When magnesium on the bismuth site in BiO<sub>4</sub>I in #29 is calculated with r2SCAN+rVV10 with HSE06 band edges, the transition level above valence band (+3/+2) is 0.09 eV and the transition level below conduction band (+3/+2) is 3.45 eV.
We ran DFT (r2SCAN) on Ir<sub>2</sub>CaBa<sub>3</sub>O<sub>9</sub> (0001) in #164 (Ba-terminated, with 3 O beneath) and found that its work function is 3.8 eV.
When germanium on the lanthanum site neighboring zirconium on the lanthanum site in A-type La<sub>2</sub>O<sub>3</sub> is calculated with hybrid DFT (HSE06) (remark: the host may rearrange around Ge_La–Zr_La(+3); shallow levels aren't counted), the highest stable charge is 3 e.
We ran r2SCAN+rVV10 with HSE06 band edges on a hydrogen interstitial defect in Zn<sub>2</sub>CdMgTe<sub>4</sub> in #121 (optimal growth conditions for forming the defect) and found that its formation energy with Fermi level in mid gap is 1.97 eV.
We ran hybrid DFT (HSE06) on Ga<sub>4</sub>CdAs<sub>4</sub>Se (01-120) in #160 (Ga4CdAs4Se-terminated, with Ga4CdAs4Se beneath, from the bulk band edges) and found that its electron affinity is 4.3 eV.
We ran r2SCAN+U on the (100) surface of YMn2O5 in Pbam (ending in 2 O over Y, from the bulk band edges) and found that its ionization potential is 5.6 eV.
We ran r2SCAN with HSE06 band edges on antisite neodymium on the gallium sublattice in huntite-type NdGa<sub>3</sub>B<sub>4</sub>O<sub>12</sub> (optimal growth conditions for forming the defect) and found that its formation energy with Fermi level at valence band top (charge +1) is 1.20 eV, its formation energy with Fermi level at valence band top (charge 0) is 2.32 eV, its formation energy with Fermi level at valence band top (charge -1) is 8.12 eV and its formation energy with Fermi level at valence band top (charge -2) is 14.07 eV.
We ran hybrid DFT (HSE06) on Sn<sub>2</sub>Mg<sub>2</sub>AsP<sub>3</sub> (11-1) in #5 (MgSnP<sub>2</sub>-terminated, with MgSnAsP beneath, from the bulk band edges) and found that its electron affinity is 3.7 eV.
When the (101) surface of Ni3Sn2 in Pnma (ending in Sn over 2 Ni) is calculated with DFT (r2SCAN), the surface energy is 1.4 J/m².
We ran hybrid DFT (HSE06) on nitrogen on the oxygen site in Ba<sub>2</sub>CaB<sub>2</sub>O<sub>6</sub> in #12 (8j, frac. coords. 0.02 0.28 0.27) and found that its transition level above valence band (+1/0) is 0.84 eV, its transition level below conduction band (+1/0) is 5.06 eV, its transition level above valence band (0/-1) is 2.81 eV and its transition level below conduction band (0/-1) is 3.08 eV.
We ran r2SCAN with HSE06 band edges on antisite zinc on the yttrium sublattice in ZnY<sub>2</sub>S<sub>4</sub> in #62 (4a (0, 0, 0)) and found that its zero phonon line (electron capture at charge 0) is 2.66 eV, its relaxation energy (electron capture at charge 0) is 0.61 eV, its mean phonon energy (electron capture at charge 0) is 23 meV, its lower bound on the Huang Rhys factor (electron capture at charge 0) is 26.3, its classical barrier to nonradiative capture (electron capture at charge 0) is 1.71 eV and its emission peak if radiative (electron capture at charge 0) is 2.05 eV.
We ran hybrid DFT (HSE06) on a randomly substituted solid solution of (Bi<sub>0.861</sub>In<sub>0.139</sub>)<sub>2</sub>Se<sub>3</sub> in #166 and found that its theoretical band gap is 1.1 eV.
We ran DFT (r2SCAN) on the (111) surface of antiperovskite Tb3InN (terminated by half a layer of N, with Tb3In beneath) and found that its surface energy is 1.5 J/m².
We ran hybrid DFT (HSE06) on Ag on Cd's site next to a vacancy of Cd in zinc-blende CdTe in F-43m (remark: Ag_Cd–v_Cd can rearrange into a lower defect) and found that its net spin moment (charge 0) is 1 μB, its net spin moment (charge -1) is 0 μB and its net spin moment (charge -2) is 1 μB.
We ran hybrid DFT (HSE06) on the (001) surface of Bi2P4O13 in C2/c (ending in BiO over 2 O, from the bulk band edges) and found that its electron affinity is 1.4 eV.
We ran r2SCAN with HSE06 band edges on chlorine on the sulfur site in Mg<sub>2</sub>SeS in #166 (optimal growth conditions for forming the defect) and found that its formation energy with Fermi level at valence band top (charge +1) is -1.83 eV and its formation energy with Fermi level at valence band top (charge 0) is 1.04 eV.
When antimony on the tellurium site in PdBaTeO<sub>6</sub> in #149 is calculated with r2SCAN with HSE06 band edges, the transition level above valence band (0/-1) is 1.28 eV and the transition level below conduction band (0/-1) is 2.03 eV.
We ran r2SCAN+rVV10 with HSE06 band edges on Nb on W's site in 2H-WS2 in P63/mmc (in the growth that favours it most) and found that its formation energy with Fermi level at valence band top (charge 0) is 0.30 eV and its formation energy with Fermi level at valence band top (charge -1) is 0.40 eV.
When a self-trapped hole (STH) in Sr<sub>2</sub>BN<sub>2</sub>F in #62 is calculated with DFT (r2SCAN), the trapping energy is 0.23 eV, the level above valence band is 0.87 eV, the distortion energy is 0.64 eV and the hopping barrier is 0.07 eV.
We ran DFT (r2SCAN) on LiHF<sub>2</sub> (11-20) in #166 (LiHF<sub>2</sub>-terminated, with LiHF<sub>2</sub> beneath) and found that its outer atoms move out from slab middle (Li) is -0.22 Å, its outer atoms move out from slab middle (H) is 0.01 Å and its outer atoms move out from slab middle (F) is -0.01 Å.
We ran DFT (r2SCAN) on Rh<sub>2</sub>Mg<sub>5</sub> (10-11) in #194 (terminated by half a layer of Mg, with Mg and 2 Rh beneath) and found that its surface energy is 1.1 J/m².
We ran hybrid DFT (HSE06) on calcium on the aluminum site in corundum (Al<sub>2</sub>O<sub>3</sub>) (remark: shallow levels aren't counted) and found that its highest stable charge is 2 e and its lowest stable charge is -1 e.
We ran r2SCAN with HSE06 band edges on silicon on the gallium site in defect chalcopyrite Ga<sub>2</sub>ZnSe<sub>4</sub> (Wyckoff position 2c at (0, 0.5, 0.25)) and found that its unpaired electrons (charge +1) is 0.00, its unpaired electrons (charge 0) is 1 and its unpaired electrons (charge -1) is 0.00.
We ran DFT (r2SCAN) on InY<sub>3</sub>O<sub>6</sub> (14-50) in #148 (O-terminated, with YO beneath) and found that its filled surface states above valence top is 0.80 eV, its empty surface states below conduction bottom is 1.18 eV and its tensile surface stress averaged over directions is 0.5 N/m.